Simulation summary

a single Mg adatom on monolayer MoSe2 by transition-state theory on rev-vdW-DF2 with r2SCAN+rVV10's prefactor (remark: the same calculation in r2SCAN+rVV10 missed its lab check on barriers; only a scale, as the barrier is under 3 kT) => site-to-site jump frequency per path along the easiest direction at 25 °C 5.2e+11 s⁻¹, site-to-site jump frequency per path along the easiest direction at 100 °C 7.9e+11 s⁻¹, site-to-site jump frequency per path along the easiest direction at 250 °C 1.3e+12 s⁻¹, site-to-site jump frequency per path along the easiest direction at 400 °C 1.6e+12 s⁻¹